Simulation summary

formula & space group & theory & calculated bandgap [eV] \\
\hline
KCu2S2 & Pnma & r²SCAN+rVV10 & 0.00 \\